First-principles data

Task: estimate the full matrix elements in PBEsol, on HSE06's bands result for Ag2InAlO4 in P-3m1.
Answer: full-matrix-element electron mobility 270 cm² V⁻¹ s⁻¹

Q: What does full matrix elements in PBEsol, on HSE06's bands give for TbHI<sub>2</sub> in R3m?
A: The full-matrix-element electron mobility is 16 cm² V⁻¹ s⁻¹.